Calculated properties

crystal	space group	theory	E_form [eV per atom]
LiRh(CO3)2	R-3	DFT (r2SCAN)	-1.49